Computed values

BaAu2GaGe (space group I-4m2), (110) in-plane biaxial strain of -0.75% by SevenNet-0 (machine-learned potential) → strain-induced change in total energy 0.497 meV atom⁻¹, average in-plane stress (σ_xx + σ_yy)/2 (tensile > 0) -0.445 GPa